Relaxed structures from a DFT study of these cases:
- solid Ce(C13H32N3Si2)(hmds)2 (C13H32N3Si2 has SMILES CC(C)N=C([N-]C(C)C)N([Si](C)(C)C)[Si](C)(C)C); molecular crystal
- gaseous Ce(C13H32N3Si2)(hmds)2 (C13H32N3Si2 has SMILES CC(C)N=C([N-]C(C)C)N([Si](C)(C)C)[Si](C)(C)C)

They can include metastable forms, forms that only their symmetry keeps from distorting, and reference structures, such as a clean host or a free molecule. Many lattices were held, and may come from another functional.

The crystal (CeSi6C25H68N5), relaxed in rev-vdW-DF2 with the lattice free:
{"group": "P2_1/c", "cell": {"a": 8.779, "b": 17.746, "c": 26.919, "beta": 107.35}, "sites": [["C", "4e", 0.0122, 0.1585, 0.7357], ["C", "4e", 0.0167, 0.1217, 0.3335], ["C", "4e", 0.0581, 0.0858, 0.7674], ["C", "4e", 0.0652, 0.6273, 0.3199], ["C", "4e", 0.0777, 0.1371, 0.089], ["C", "4e", 0.1205, 0.0669, 0.4461], ["C", "4e", 0.1296, 0.1967, 0.9193], ["C", "4e", 0.1492, 0.1545, 0.5833], ["C", "4e", 0.1558, 0.6832, 0.7656], ["C", "4e", 0.1693, 0.7488, 0.9017], ["C", "4e", 0.1881, 0.0291, 0.9234], ["C", "4e", 0.2099, 0.246, 0.2311], ["C", "4e", 0.2143, 0.5214, 0.8633], ["C", "4e", 0.2713, 0.5681, 0.5544], ["C", "4e", 0.3287, 0.7016, 0.0752], ["C", "4e", 0.3491, 0.6342, 0.6628], ["C", "4e", 0.3592, 0.1116, 0.6918], ["C", "4e", 0.3616, 0.5332, 0.0858], ["C", "4e", 0.3672, 0.0716, 0.2569], ["C", "4e", 0.4022, 0.6566, 0.239], ["C", "4e", 0.4096, 0.1321, 0.0047], ["C", "4e", 0.4166, 0.1482, 0.2401], ["C", "4e", 0.4401, 0.6132, 0.9955], ["C", "4e", 0.4505, 0.2433, 0.6325], ["C", "4e", 0.4886, 0.5116, 0.3563], ["Ce", "4e", 0.3148, 0.248, 0.3454], ["H", "4e", 0.0131, 0.1475, 0.6953], ["H", "4e", 0.0131, 0.031, 0.4381], ["H", "4e", 0.0138, 0.0781, 0.1919], ["H", "4e", 0.0227, 0.6053, 0.437], ["H", "4e", 0.025, 0.5397, 0.7499], ["H", "4e", 0.0274, 0.6746, 0.154], ["H", "4e", 0.0469, 0.1331, 0.2971], ["H", "4e", 0.0473, 0.1219, 0.5879], ["H", "4e", 0.0479, 0.1948, 0.8789], ["H", "4e", 0.0526, 0.1844, 0.9441], ["H", "4e", 0.0542, 0.0945, 0.8076], ["H", "4e", 0.0745, 0.6553, 0.2844], ["H", "4e", 0.0865, 0.583, 0.1773], ["H", "4e", 0.0918, 0.1218, 0.4603], ["H", "4e", 0.1018, 0.5534, 0.8558], ["H", "4e", 0.1025, 0.1983, 0.5536], ["H", "4e", 0.1108, 0.0247, 0.9489], ["H", "4e", 0.1126, 0.0224, 0.8828], ["H", "4e", 0.1266, 0.1735, 0.0642], ["H", "4e", 0.148, 0.7233, 0.9363], ["H", "4e", 0.1583, 0.6974, 0.7259], ["H", "4e", 0.1709, 0.0963, 0.1085], ["H", "4e", 0.171, 0.5387, 0.5629], ["H", "4e", 0.1725, 0.2449, 0.4288], ["H", "4e", 0.18, 0.0677, 0.7696], ["H", "4e", 0.1847, 0.606, 0.3413], ["H", "4e", 0.1934, 0.7333, 0.7902], ["H", "4e", 0.2006, 0.7032, 0.8788], ["H", "4e", 0.2042, 0.6907, 0.0516], ["H", "4e", 0.2141, 0.0403, 0.478], ["H", "4e", 0.2224, 0.116, 0.5677], ["H", "4e", 0.2255, 0.6216, 0.5347], ["H", "4e", 0.2376, 0.0626, 0.2412], ["H", "4e", 0.2401, 0.5253, 0.0591], ["H", "4e", 0.2439, 0.6381, 0.7808], ["H", "4e", 0.2488, 0.5208, 0.8272], ["H", "4e", 0.2605, 0.6765, 0.6423], ["H", "4e", 0.2636, 0.0714, 0.6923], ["H", "4e", 0.2716, 0.5189, 0.4324], ["H", "4e", 0.2746, 0.7142, 0.4154], ["H", "4e", 0.2862, 0.5934, 0.6807], ["H", "4e", 0.3065, 0.5527, 0.8929], ["H", "4e", 0.3099, 0.5328, 0.5267], ["H", "4e", 0.3144, 0.608, 0.9715], ["H", "4e", 0.3243, 0.7076, 0.1157], ["H", "4e", 0.333, 0.1216, 0.0299], ["H", "4e", 0.3411, 0.6138, 0.2558], ["H", "4e", 0.3518, 0.5391, 0.1256], ["H", "4e", 0.3625, 0.6492, 0.1963], ["H", "4e", 0.3635, 0.7127, 0.2476], ["H", "4e", 0.3643, 0.7439, 0.5624], ["H", "4e", 0.38, 0.1507, 0.1971], ["H", "4e", 0.3889, 0.5074, 0.32], ["H", "4e", 0.399, 0.0693, 0.2997], ["H", "4e", 0.4101, 0.2066, 0.1079], ["H", "4e", 0.4143, 0.0434, 0.1522], ["H", "4e", 0.4169, 0.1302, 0.7321], ["H", "4e", 0.4287, 0.0249, 0.2438], ["H", "4e", 0.43, 0.0186, 0.5849], ["H", "4e", 0.4362, 0.6634, 0.6955], ["H", "4e", 0.4471, 0.5453, 0.3842], ["H", "4e", 0.4491, 0.0808, 0.6786], ["H", "4e", 0.4573, 0.7385, 0.332], ["H", "4e", 0.4611, 0.1891, 0.0133], ["H", "4e", 0.4902, 0.664, 0.9824], ["H", "4e", 0.4906, 0.5916, 0.4842], ["H", "4e", 0.4923, 0.7048, 0.8887], ["H", "4e", 0.4944, 0.0641, 0.5126], ["N", "4e", 0.1277, 0.2175, 0.7584], ["N", "4e", 0.1659, 0.2482, 0.1756], ["N", "4e", 0.3404, 0.2093, 0.2602], ["N", "4e", 0.3507, 0.1344, 0.3945], ["N", "4e", 0.4086, 0.1392, 0.8927], ["Si", "4e", 0.0053, 0.1931, 0.1369], ["Si", "4e", 0.1871, 0.0771, 0.3859], ["Si", "4e", 0.2802, 0.1929, 0.6469], ["Si", "4e", 0.2952, 0.1224, 0.9336], ["Si", "4e", 0.4401, 0.5844, 0.6161], ["Si", "4e", 0.4574, 0.6194, 0.0668]]}

A free molecule (25 C, 1 Ce, 68 H, 5 N and 6 Si atoms), relaxed in rev-vdW-DF2:
105
pbc="F F F"
H 1.745 -1.9 3.058
H 2.015 -0.694 4.348
H 2.59 -0.381 2.691
H 1.324 1.822 2.603
H 0.8 1.546 4.285
H -0.403 1.877 3.007
H -1.278 -1.783 -2.653
H -2.536 -3.024 -2.412
H -1.017 -3.085 -1.475
H -3.941 0.032 -0.689
H -4.277 -1.23 -1.907
H -3.031 0.006 -2.215
H -0.35 -0.568 3.591
H -2.91 -2.206 -0.074
H -2.514 1.466 2.958
H -4.241 1.475 2.536
H -3.019 1.22 1.269
H -3.712 -2.172 4.772
H -4.43 -0.553 4.871
H -2.669 -0.751 5.041
H -5.006 -1.346 0.764
H -5.841 -1.001 2.294
H -5.1 -2.593 2.029
H -0.574 -4.093 0.373
H 0.277 -4.846 1.739
H 0.699 -3.194 1.234
H -3.704 -4.138 3.228
H -2.604 -5.431 2.717
H -3.388 -4.403 1.494
H 0.175 -2.765 4.448
H -0.508 -4.4 4.556
H -1.476 -3.001 5.066
H 1.88 -2.132 -5.3
H 0.733 -1.013 -6.068
H 0.207 -2.036 -4.705
H -0.818 0.641 -3.307
H -0.216 1.465 -4.738
H 0.317 2.032 -3.158
H 3.306 1.711 -4.039
H 2.662 1.334 -5.657
H 3.838 0.243 -4.886
H 3.918 -1.081 0.259
H 3.694 -2.842 0.325
H 2.305 -1.777 0.555
H 1.227 -3.783 -1.703
H 2.846 -4.463 -1.991
H 1.924 -3.753 -3.338
H 4.524 -2.027 -3.837
H 5.283 -2.695 -2.375
H 5.118 -0.93 -2.569
H -2.035 2.684 -2.291
H -3.053 3.387 -1.016
H -2.17 1.891 -0.7
H 0.282 6.116 -1.347
H -1.437 5.967 -1.773
H -0.202 5.113 -2.735
H -1.334 3.692 1.819
H -2.017 5.168 1.096
H -0.308 5.127 1.596
H 3.712 4.794 1.273
H 2.252 4.128 2.052
H 2.126 5.54 0.979
H 3.01 3.662 -2.775
H 4.195 4.499 -1.74
H 2.614 5.246 -2.074
H 3.1 1.301 0.846
H 4.47 2.154 0.149
H 3.46 1.181 -0.916
N -1.918 -1.632 2.069
N 0.087 -0.361 1.544
N -1.394 -0.75 -0.135
N 1.916 -0.642 -2.316
N 0.763 2.921 -0.574
C 1.771 -0.824 3.281
C 0.542 1.362 3.23
C -1.777 -2.413 -1.897
C -3.481 -0.632 -1.436
C 0.44 -0.142 2.944
C -2.418 -1.541 -0.809
C -3.273 0.995 2.315
C -3.556 -1.116 4.501
C -4.971 -1.516 1.85
C -0.137 -3.896 1.364
C -2.927 -4.4 2.494
C -0.747 -3.349 4.319
C 1.045 -1.44 -5.1
C 0.086 1.117 -3.736
C 2.968 0.892 -4.695
C 3.238 -1.901 -0.024
C 2.162 -3.643 -2.269
C 4.618 -1.897 -2.746
C -2.097 2.871 -1.206
C -0.485 5.413 -1.713
C -1.116 4.533 1.141
C 2.641 4.576 1.124
C 3.121 4.288 -1.874
C -1.077 -0.916 1.161
Si -3.401 -0.847 2.645
Si -1.43 -3.263 2.567
C 3.423 1.869 -0.05
Si 1.562 -0.08 -3.899
Si 2.936 -1.962 -1.892
Si -0.645 3.911 -0.579
Si 2.386 3.439 -0.36
Ce 0.644 0.548 -0.695
